Relaxed structures from a DFT study of N on O's site next to interstitial Cu in Al2O3 (R-3c)

They can include metastable forms, forms that only their symmetry keeps from distorting, and reference structures, such as a clean host or a free molecule. Many lattices were held, and may come from another functional. Learned potentials proposed many of the starting structures, and made any amorphous part.

A supercell with the defect (76 Al, 1 Cu, 1 N and 113 O atoms, charge +1, net moment 1 μB), relaxed in HSE06:
191
Lattice="4.7596 10.9917 -4.3321 7.1393 -9.6178 -4.3321 -11.8989 -1.374 -4.3321" pbc="T T T"
Al -0.002 -0.005 -11.073
Al 0 -2.751 -10.592
Al -2.365 1.375 -10.6
Al 2.36 1.371 -10.585
O -3.292 -0.004 -9.752
O 4.03 1.249 -9.779
O -3.078 2.863 -9.751
O 1.639 2.866 -9.755
O -3.121 -5.374 -9.737
O -0.926 -4.118 -9.742
O -3.112 -2.855 -9.746
O 1.651 -2.862 -9.75
O -0.724 -1.264 -9.75
O 4.029 -1.267 -9.749
O 1.454 -0.002 -9.746
O 6.217 -0.01 -9.748
O -0.726 1.26 -9.749
O -0.914 4.129 -9.743
O -3.099 5.385 -9.746
Al 4.766 2.749 -9.049
Al -4.765 -5.491 -8.899
Al -0.002 -5.473 -8.885
Al -2.362 -1.384 -8.909
Al 2.375 -1.379 -8.909
Al 7.142 -1.378 -8.908
Al -0.001 2.746 -8.906
Al -4.695 2.797 -8.914
Al -2.38 6.868 -8.901
Al -4.761 -8.239 -8.422
Al -2.386 -4.119 -8.418
Al 2.384 -4.122 -8.424
Al -4.692 -0.01 -8.436
Al -0.003 -0.003 -8.428
Al 4.757 -0.014 -8.438
Al 9.523 -0.004 -8.426
Al -2.355 4.134 -8.421
Al 2.366 4.132 -8.436
Al -4.762 8.239 -8.422
O 3.276 2.709 -7.672
O 5.492 4.026 -7.682
O -3.841 -9.619 -7.582
O -6.407 -8.355 -7.583
O -1.664 -8.359 -7.555
O -4.035 -6.751 -7.582
O 0.735 -6.746 -7.554
O -6.215 -5.492 -7.578
O -1.459 -5.483 -7.575
O 3.31 -5.495 -7.586
O -4.036 -4.228 -7.577
O 0.73 -4.228 -7.579
O 5.489 -4.233 -7.578
O -6.413 -2.614 -7.588
O -1.653 -2.634 -7.581
O 3.107 -2.638 -7.583
O 7.863 -2.633 -7.577
O -3.834 -1.377 -7.582
O 0.92 -1.375 -7.581
O 5.679 -1.369 -7.573
O 10.44 -1.373 -7.579
O -1.654 -0.113 -7.585
O 3.106 -0.117 -7.589
O 7.869 -0.114 -7.583
O -6.398 -0.04 -7.58
O -4.034 1.496 -7.586
O 0.719 1.482 -7.583
O 5.504 1.492 -7.636
O 10.248 1.485 -7.583
O -1.455 2.749 -7.58
O 8.066 2.75 -7.592
O -4.018 4.012 -7.577
O 0.732 4.006 -7.572
O -6.413 5.611 -7.58
O -1.645 5.613 -7.578
O 3.11 5.605 -7.585
O -3.835 6.868 -7.582
O 0.923 6.87 -7.584
O -6.411 8.132 -7.584
O -1.652 8.131 -7.588
O -4.04 9.724 -7.581
O -6.224 2.779 -7.49
Al 2.354 1.357 -6.755
Al 7.154 1.37 -6.763
Al -7.132 -6.868 -6.739
Al -2.394 -6.854 -6.741
Al 2.402 -6.867 -6.746
Al 4.757 -2.752 -6.741
Al -4.756 -2.746 -6.735
Al -0.004 -2.745 -6.736
Al 9.515 -2.74 -6.732
Al -2.373 1.373 -6.738
Al -4.762 5.501 -6.739
Al 0.002 5.5 -6.736
Al 4.768 5.482 -6.72
Al -2.387 9.598 -6.742
Al 4.728 2.79 -6.565
Al -7.148 1.393 -6.435
Al 2.395 -9.636 -6.257
Al -4.761 -5.488 -6.255
Al 0.008 -5.477 -6.251
Al 4.766 -5.493 -6.258
Al -2.379 -1.375 -6.258
Al 2.37 -1.388 -6.266
Al 7.139 -1.374 -6.26
Al -0.006 2.746 -6.255
Al -2.381 6.863 -6.255
Al 2.385 6.872 -6.262
Al 7.148 6.875 -6.258
Al -7.155 -1.399 -6.241
Al -9.546 2.771 -6.246
Al -4.736 2.761 -6.237
O 1.669 -8.136 -5.452
O 3.845 1.321 -5.468
O 6.458 2.672 -5.46
O 4.036 -9.735 -5.415
O 6.413 -8.131 -5.416
O -0.93 -6.861 -5.447
O 3.847 -6.872 -5.42
O -3.111 -5.602 -5.414
O 1.667 -5.602 -5.426
O 6.414 -5.604 -5.416
O -5.493 -3.999 -5.419
O -0.728 -4.007 -5.412
O 4.034 -4.013 -5.414
O -8.066 -2.754 -5.415
O 1.455 -2.752 -5.413
O -3.307 -2.744 -5.415
O 6.212 -2.739 -5.408
O -10.245 -1.483 -5.422
O -5.495 -1.469 -5.428
O -0.733 -1.491 -5.418
O 4.02 -1.506 -5.421
O -7.852 0.089 -5.351
O -3.111 0.113 -5.422
O 1.644 0.099 -5.412
O 6.408 0.132 -5.413
O -10.442 1.376 -5.407
O -0.925 1.368 -5.416
O -3.1 2.635 -5.413
O 1.644 2.607 -5.403
O -5.488 4.235 -5.403
O -0.727 4.234 -5.412
N 4.043 4.175 -5.41
O -3.303 5.493 -5.416
O 1.437 5.517 -5.416
O 6.254 5.509 -5.405
O -0.737 6.76 -5.411
O 4.031 6.776 -5.414
O 1.652 8.356 -5.417
O 6.413 8.36 -5.416
O 3.838 9.62 -5.415
O -5.67 1.394 -5.349
O -7.899 2.641 -5.339
Al 4.767 -8.248 -4.578
Al -2.379 -4.118 -4.571
Al 2.381 -4.123 -4.572
Al 4.755 -0.062 -4.598
Al -9.536 -0.007 -4.557
Al -4.744 -0.008 -4.558
Al -0.018 -0.016 -4.575
Al -2.375 4.124 -4.571
Al 2.342 4.146 -4.607
Al 4.762 8.253 -4.574
Cu 4.765 2.776 -4.349
Al 2.405 -6.86 -4.116
Al -4.759 -2.754 -4.091
Al 0.004 -2.758 -4.086
Al 4.757 -2.763 -4.091
Al 2.325 1.338 -4.085
Al -2.373 1.374 -4.09
Al -0.008 5.503 -4.088
Al 4.727 5.524 -4.104
Al -7.138 1.374 -3.948
O 3.118 -5.384 -3.252
O -1.65 -2.862 -3.251
O -4.03 -1.267 -3.252
O 0.728 -1.264 -3.251
O -1.461 -0.006 -3.252
O 3.316 0.005 -3.251
O -4.02 1.256 -3.251
O 0.925 4.115 -3.254
O 0.928 -4.128 -3.244
O 3.112 -2.857 -3.248
O -6.208 -0.012 -3.224
O 0.711 1.254 -3.243
O 3.102 2.799 -3.165
O -1.649 2.861 -3.249
O 3.092 5.38 -3.216
Al -2.375 -1.38 -2.407
Al 2.372 -1.38 -2.405
Al -0.006 2.747 -2.402
Al -0.004 -0.002 -1.924
